Computed values

We ran r2SCAN on YRuSi in Pnma and found that its N(E) within ~0.4 eV of EF is 0.642 states/eV per atom.